{"compound": "BaPI", "space_group": "Cc", "system": "-2.4% biaxial strain in the (100) plane", "method": "PBEsol", "relative change in the (100) interplanar spacing [%]": 2.977}